Calculated properties

| Compound | Symmetry | Case | Functional | Surface energy σ [J/m^2] |
|---|---|---|---|---|
| Al2CNV4 | P-3m1 | (01-11) face | r2SCAN meta-GGA | 2.35 |
| CoGaZn | Pmmm | (010) face | r2SCAN meta-GGA | 1.83 |